DFT results

Formula	Symmetry	System	Functional	Result
scandium oxide bromide	-	neutral vacant Br site in a sheet, 24-atom cell	TASK	total spin moment per cell 1 μB; largest local spin magnetic moment μ_spin 0.224 μB
SrAg3Ga2	No. 12	-	r²SCAN	calculated band gap 0.00 eV